First-principles data

r²SCAN+rVV10 predicts that the reaction Hf(NMe2)4 → C8H23HfN4* + H* (by C-H scission; Hf(NMe2)4 = tetrakis(dimethylamido)hafnium) at a full inhibitor layer of benzaldehyde (bound by benzaldehyde → C7H5O* + ½ H2; 2.0 per nm²) on clean W(110) surface (1.48 nm² surface unit cell) has a partial charge of the reacting W atom at the transition state from Bader analysis of 0.41 e, a partial charge of the reacting C atom at the transition state from Bader analysis of 0.56 e and a partial charge of the reacting H atom at the transition state from Bader analysis of -0.21 e.